{"compound": "InGaZnO4 in the amorphous phase", "system": "O atom (bonded to 1 In, 1 Ga and 1 Zn; 1.73 Å from the defect) at interstitial H (charge -1; as a hydroxyl; nearest metals Zn at 2.3 Å, Ga at 2.3 Å, In at 2.6 Å, Ga at 2.7 Å and Ga at 3.2 Å)", "method": "LAK on r²SCAN geometries", "remark": "such values missed their lab check; a learned potential made the glass; it may ionize in a larger cell; metals trap two of the electrons, and in HSE06 such forms are almost never as stable as charge +1; includes a lasting rearrangement of the glass; the sign means little, as η is near 1", "electric quadrupole coupling constant C_Q of the O-17 nucleus [MHz]": -4.08}